SiO$_2$ on pseudomorphic Si$_{0.75}$Ge$_{0.25}$(001) with the in-plane lattice constant of Si, Si dangling bond (backed by two Si and one Ge, a model of the Pb1 centre) with added F near the interface, in the Si$_{0.75}$Ge$_{0.25}$, 1.0 Å away from interface 1 | HSE (remark: one site in one model) | net spin moment (charge state 0) 0.00 μB | length of the F atom's shortest bond, to Si (charge state 0) 1.611 Å | intrinsic atomic orbital (IAO) charge of the F atom (charge state 0) -0.54 e
diffusion of P toward the bulk at the stepped Rh(211) surface, 1.4 P atoms/nm², from the most stable surface site to the most stable site 2.15–4.3 Å below the surface | r²SCAN+rVV10 on rescaled rev-vdW-DF2 geometries (remark: not checked against measurements; the slab may have a lower magnetic state; a lower route may have been missed) | overall barrier (without zero-point energy) 4.19 eV